Calculated properties

1. ordered Mg0.5Zn0.5Se in P3m1: MACE-MPA-0 (machine-learned potential) volume 26 Å³ per atom
2. Eu2Cu2SiGe in P-6m2: DFT-r2SCAN density of states within about 0.2 eV of the Fermi level 1.758 states/eV per atom, spin polarisation near the Fermi level 74.09 %, shear modulus (Hill average) 37.42 GPa, Young's modulus (Hill average) 94.88 GPa, elastic constant C11 138.4 GPa, elastic constant C12 56.74 GPa
3. Mo4SnPN2 in P-6m2: DFT-PBEsol bulk modulus 203 GPa
4. barium lanthanum titanium oxide BaLa2TiO6 in C2/m: DFT-PBEsol volume 15 Å³ per atom
5. c-BAs: AFQMC bulk modulus 147 GPa [measured: bulk modulus 148 GPa (cubic)]
6. EuIr2Ge2 in I4/mmm, on the lattice of CaIr2Ge2: DFT-r2SCAN (remark: without LO-TO splitting) top optical phonon 277 cm⁻¹
7. BaFeAsO6 in P312: DFT-HSE06 (remark: not the ground state) calculated band gap 2.8 eV
8. Ba2LaSbO6 in Fm-3m: r2SCAN+D3(BJ) lowest optical phonon at the zone centre (negative if imaginary) -113.1 cm⁻¹, mean electronic relative permittivity 3.997, long-wavelength refractive index (mean over directions) 1.999, birefringence (extraordinary less ordinary index) 0.000
9. SiSSe in Cc, lattice parameters set to GeSSe values: DFT-PBEsol calculated band gap 2.6 eV
10. ordered Zr0.5Hf0.5Ru in P4/mmm, lattice parameters set to ZrTaRu2 values: DFT-HSE06 density of states within about 0.2 eV of the Fermi level 0.176 states/eV per atom, mean Fermi velocity 6.199 10⁵ m/s
11. Au2Ga2Se3Te in C2: LAK (remark: doubtful: it includes the strain energy of another functional's geometry) energy of formation -0.4 eV per atom
12. 1T-SnS2, +0.8% axial strain in the [11-20] direction: TASK calculated band gap 2.1 eV [measured: unstrained SnS2 (P-3m1): band gap 2.2 eV (298 K, direct)]